a largely disordered LuV/a-ZrO2 gate stack, with 4.5 O/nm² at the interface was studied in r2SCAN (remark: a learned potential made the glass), where its Φm of the separated electrode equals 3.207 eV.